r2SCAN+rVV10 run on C16H26Cl2N4O4Pt (space group P-1) finished: calculated band-gap energy = 1.91 eV
r2SCAN run on orthorhombic GaCa₃N₃ (space group #63) finished: electron effective mass me* along the a direction = 0.21 m_0, effective mass of electrons along the crystallographic b axis = 0.27 m_0, conduction-band effective mass along c = 0.42 m_0
HSE06 run on tetragonal MgSrF₄ (space group #88) finished: calculated band-gap energy = 9.06 eV
r2SCAN run on Sc2Au (space group Pnma) finished: unscreened free-carrier plasma energy ħω_p = 2.01 eV, minimum unscreened ħω_p over polarizations = 1.57 eV, plasmonic figure of merit −ε′/ε″ at 633 nm = 0.08, total solar absorptance of an opaque surface = 49 %, T_vis of a 10 nm film = 33 %, mean ε2 over 800–2500 nm (interband only, no Drude term) = 26
r2SCAN+rVV10 shifted to the HSE06 gap run on triclinic RuAg₂BaBr₈ (space group #2) finished: RI at 589 nm (vibration direction 30° from b) = 1.79, n(589 nm) at 32° from c = 2.11, real part of the refractive index at 589 nm with the electric field 60° off the a axis = 2.30
r2SCAN shifted to the HSE06 gap run on rhombohedral HfSc₂CaS₆ (space group #146) finished: energy at which direct absorption first reaches 1 per micrometre = 2.91 eV, calculated offset of the absorption onset above the band gap = 0.04 eV, energy at which direct absorption first reaches 10 per micrometre = 3.14 eV, α_direct at λ = 589 nm = 0.00 per μm, ideal solar cell efficiency for a 0.5 μm thick absorber with direct absorption only = 5.6 %
r2SCAN run on hexagonal ZnPtTi (space group #189) finished: shortest Pt–Zn distance = 2.61 Å, shortest Ti–Pt distance = 2.74 Å
r2SCAN run on monoclinic Zn₁₃Au (space group #12) finished: L* (CIELAB colour) = 91, a* (CIELAB colour) = 0.00, color parameter b* = -1, CIELAB chroma = 2
r2SCAN+U run on monoclinic Fe₄YbBaO₇ (space group #4) finished: 3d-projected electron count per Fe site in the occupied bands = 6.1, centroid of the occupied Fe 3d PDOS (E_VBM = 0) = -4.56 eV, 2p-projected electron count per O site in the occupied bands = 5.2, centroid of the occupied O 2p PDOS (E_VBM = 0) = -4.10 eV
r2SCAN+rVV10 run on monoclinic InHCl₄ (space group #15) finished: volume = 26.7 Å^3/atom
r2SCAN run on tetragonal Pt₁₂RhMn₃ (space group #123) finished: ΔEf = -0.39 eV atom⁻¹
r2SCAN run on monoclinic Pt₂RhNi₈ (space group #12) finished: magnetic polarization J = 0.73 T, P(EF) = -74 %